Computed values

At the r2SCAN level, the (11-20) surface of Ni3Ag3Sn2 (space group R-3m) (10.9 Å film) shows a calculated bandgap energy of 0.00 eV.